According to transition-state theory on r2SCAN+rVV10, the reaction [C6H5FN]* + HfCl4 → Cl* + [C6H5FN]HfCl3 at a full inhibitor layer of FC6H4NH2 (bound by FC6H4NH2 + OH* → C6H5NF* + H2O; 3.3 per nm²) on non-crystalline HfO2 with 6.7 surface OH groups per square nanometer (1.19 nm² cell, gas at 10 Pa) (remark: not checked against measurements; from a constrained structure, not a true saddle; in the adsorbed product the ligand only bridges to the surface; one patch of a glass that a learned potential made; the constraint may raise the top; with estimated vibrations) has a common logarithm of the net per-site reaction rate in s⁻¹ at 150 °C, competition from other reactions ignored of 0.1, a common logarithm of the net per-site reaction rate in s⁻¹ at 250 °C, competition from other reactions ignored of -0.1 and a common logarithm of the net per-site reaction rate in s⁻¹ at 350 °C, competition from other reactions ignored of -0.3.

According to optB88-vdW//r2SCAN+rVV10, the reaction O-H* + MoCl5 → O-MoCl4* + HCl at a full inhibitor layer of trimethoxy(propyl)silane (bound by Si(nPr)(OMe)3 + H* → SiC5H13O2* + CH4O; 1.6 per nm²), less one molecule per cell, on amorphous Ta2O5 with 4.7 OH per nm² (1.27 nm² cell) (remark: not checked against measurements; one patch of a glass that a learned potential made; the slab has a lower form) has a transition-state energy referenced to the reactants at infinite separation of -0.94 eV, an activation energy from the adsorbed state of 0.48 eV, a shift of the transition-state energy by the inhibitor, inhibited less uninhibited surface, each at its best site of 1.17 eV, a final-state energy with products adsorbed, relative to reactants at infinite separation of -1.54 eV and an energy of the separated products relative to the separated reactants of -1.23 eV.

According to transition-state theory on rev-vdW-DF2//r2SCAN+rVV10, the reaction MoO2Cl2 → MoO2Cl* + Cl* at a full inhibitor layer of (dimethylamino)trimethylsilane (bound by SiMe3(NMe2) → SiC5H14N* + ½ H2; 2.0 per nm²), less one molecule per cell, on bare Rh(111) (0.99 nm² cell, gas at 10 Pa) (remark: not checked against measurements; an upper limit; its electronic state is in doubt; r2SCAN+rVV10's magnetism here may be an artefact; with estimated vibrations) has a common logarithm of the net per-site reaction rate in s⁻¹ at 250 °C, competition from other reactions ignored of 4.2, a common logarithm of the net per-site reaction rate in s⁻¹ at 400 °C, competition from other reactions ignored of 4.1 and a common logarithm of the net per-site reaction rate in s⁻¹ at 550 °C, competition from other reactions ignored of 2.1.

According to transition-state theory on r2SCAN+rVV10, the reaction O-H* + Cu(hfac)2 → O-Cu(hfac)* + Hhfac (Cu(hfac)2 = bis(hexafluoroacetylacetonato)copper) at a full inhibitor layer of (dimethylamino)trimethylsilane (bound by SiMe3(NMe2) + H* → SiC3H9* + C2H7N; 2.8 per nm²), less one molecule per cell, on non-crystalline SiO2 with 4.1 surface OH groups per square nanometer (1.45 nm² cell, gas at 10 Pa) (remark: not checked against measurements; an unconfirmed saddle; one patch of a glass that a learned potential made; the slab has a lower form; with estimated vibrations) has a common logarithm of the net per-site reaction rate in s⁻¹ at 150 °C, competition from other reactions ignored of -6.4, a common logarithm of the net per-site reaction rate in s⁻¹ at 250 °C, competition from other reactions ignored of -5.1 and a common logarithm of the net per-site reaction rate in s⁻¹ at 350 °C, competition from other reactions ignored of -4.5.

According to transition-state theory on r2SCAN+rVV10, the reaction [C6H6N]* + Hf(MeCp)2Me2 → Me* + [C6H6N]Hf(MeCp)2Me* (Hf(MeCp)2Me2 = dimethylbis(methylcyclopentadienyl)hafnium) at a full inhibitor layer of aniline (bound by aniline → C6H6N* + ½ H2; 1.9 per nm²) on bare Ru(0001) (1.57 nm² cell, gas at 10 Pa) (remark: not checked against measurements; an unconfirmed saddle; with estimated vibrations) has a lg(A/s⁻¹) for the forward reaction of the adsorbed reactant, T = 250 °C of 11.8 and a log10 of the surface reaction rate constant relative to the adsorbed state, k in s⁻¹, T = 250 °C of 10.3.

According to r2SCAN+rVV10, the reaction MoOCl4 → MoOCl3* + Cl* on O-precovered W(110) (θ = 0.5 ML, threefold hollows, 2×1 structure) (1.13 nm² cell) (remark: this method missed its lab check on barriers; a structure isn't fully relaxed) has a transition-state energy referenced to the reactants at infinite separation of -2.93 eV.

At the optB88-vdW//r2SCAN+rVV10 level, tricarbonyl(trimethylenemethane)ruthenium adsorbed on a full inhibitor layer of octylphosphonic acid (bound by OctPO3H2 → PC8H18O3* + ½ H2; 5.4 per nm²), less one molecule per cell, on bare Cu(111) slab (1.48 nm² cell) (remark: not checked against measurements; the reference layer relaxed to a lower form) shows a molecular ΔE_ads (negative for binding) of -0.52 eV.

According to optB88-vdW//r2SCAN+rVV10, the reaction C2H3O2* → CH3* + CO2 at a full inhibitor layer of acetic acid (bound by AcOH → C2H3O2* + ½ H2; 5.2 per nm²) on distorted cubic TaN(100), bare (1.54 nm² cell) (remark: r2SCAN+rVV10 missed its lab check on layers' densities and losses; a higher saddle may lie on the way; the ideal slab's distortion is peculiar to this cell) has an activation energy barrier of 2.71 eV.

At the r2SCAN+rVV10 level, the reaction Mo(C6H6)2 → Mo(C6H6)* + C6H6 on (0001) surface of wurtzite CoO bearing 5.7 bridging OH groups per square nanometre, representing cobalt native oxide (1.40 nm² cell) shows a length of the new Mo-O bond in the product of 2.10 Å.

At the optB88-vdW//r2SCAN+rVV10 level, the reaction MoOF3* + H2 → MoHF3(OH)* on hydroxylated m-ZrO2(-111) at a bridging OH density of 4.5 per nm², functionalised by O-H* + MoOF4 → O-MoOF3* + HF (1.33 nm² cell) (remark: not checked against measurements; includes a rearrangement of the surface) shows an activation energy from the adsorbed state of 1.51 eV.

At the transition-state theory on rev-vdW-DF2//r2SCAN+rVV10 level, the reaction Ru(C6H6)(chd·H)* + H2 → Ru(chd·H)(H2)* + C6H6 on amorphous MoO3 with 4.1 OH per nm² (a model of molybdenum's native oxide), carrying the product of O-H* + Ru(C6H6)(chd) → O-Ru(C6H6)(chd·H)* (1.46 nm² cell, gas at 10 Pa) (remark: not checked against measurements; a lower path may exist; from a constrained structure, not a true saddle; its electronic state is in doubt; one patch of a glass that a learned potential made; the precursor's own reaction is doubtful; with estimated vibrations) shows an activation energy of the reaction from the adsorbed state, from the local Arrhenius slope at 250 °C of 1.54 eV, a log10 of the surface reaction rate constant relative to the adsorbed state, k in s⁻¹, T = 250 °C of -3.4 and a log10 of the reaction probability per impingement at T = 250 °C of -16.7.

According to transition-state theory on rev-vdW-DF2//r2SCAN+rVV10, the reaction MoCl5 → MoCl4* + Cl* at a full inhibitor layer of phenylphosphonic acid (bound by PhPO3H2 → PC6H6O3* + ½ H2; 4.5 per nm²) on clean TiN(100) (1.78 nm² cell, gas at 10 Pa) (remark: not checked against measurements; a product has no bond to the surface, and might desorb; each molecule is taken to wait as the bound ion; from a constrained structure, not a true saddle; the adsorbed precursor is ionized, so this holds only at about one per cell; the product can fall back, so it assumes a further step that takes 1 s; the top may be a constrained point on the way into the layer; with estimated vibrations) has a common logarithm of the net per-site reaction rate in s⁻¹ at 250 °C, competition from other reactions ignored of -6.2, a common logarithm of the net per-site reaction rate in s⁻¹ at 400 °C, competition from other reactions ignored of -6.3 and a common logarithm of the net per-site reaction rate in s⁻¹ at 550 °C, competition from other reactions ignored of -7.8.